Simulation summary

Task: estimate the r2SCAN ΔSCF on r2SCAN+rVV10 geometries result for a surface Cu atom (bonded to 11 Cu, and to Si of the adsorbate; 1.1 Å below the adsorbate-free surface's top heavy atom) beside the adsorbed product of the step SiH4 → SiH3* + H* on clean Cu(110) surface (surface coverage 0.93 nm⁻²) (remark: its lab check passed, but had no case like this; the product may have lower forms).
Answer: Cu 2p3/2 core-level binding energy relative to E_F (calibrated against one experimental peak) 933.04 eV, copper 2p3/2 core-electron binding energy shift (ΔCEBE) from the same level in the substrate 0.23 eV, Cu 2p3/2 CLS in the initial-state approximation, relative to the substrate peak 0.31 eV and relaxation contribution to the Cu 2p3/2 chemical shift with respect to the substrate peak -0.08 eV